8-cation-layer free-standing (100) slab of NaCl-type MgO (Fm-3m), 2×2 cell, with 2 × (O replaced by NH) on each face per 35 Å² cell by r2SCAN+rVV10 (remark: not checked against measurements) => specific surface energy (mean of both faces, relative to the crystal and free NH3 and H2O at 0 K) 2.90 J/m², energy relative to the bulk rock salt (Fm-3m) phase and free NH3 and H2O at 0 K 396.2 meV per cation, E_sub per O replaced by NH (referenced to the clean slab, NH3 consumed, H2O formed, negative if favored) 1.765 eV
a free-standing (010) film of 6 cation layers cut from non-polar orthorhombic (Pbcn) ZrO2, indexed on a 5.0 × 5.6 × 5.2 Å cell, bare by r2SCAN+rVV10 (remark: not checked against measurements; the Pbcn crystal isn't quite a minimum; the film left that phase as it relaxed, and what it became depends on the search) => cation interlayer distance d_1,2, counted from the surface and averaged over the two sides of the slab 2.643 angstrom, cation interlayer distance d_2,3, counted from the surface and averaged over the two sides of the slab 2.625 angstrom, cation interlayer distance d_3,4, counted from the surface and averaged over the two sides of the slab 2.617 angstrom